DFT results

| formula | symmetry | case | theory | mean distance to the nearest neighbour [Å] | distance between the film's outermost nuclei [Å] | shortest distance between two atoms [Å] |
|---|---|---|---|---|---|---|
| Mg4SeTe3 | R3m | (11-20) surface, 4.5 Å film | hybrid DFT (HSE06) | 2.631 | 2.828 | 2.491 |
| (0 1 0) Ba$_{2}$Zn$_{2}$PAsO surface | Cm | 8.1 Å film | DFT (r2SCAN) | 2.287 | 6.453 | 1.951 |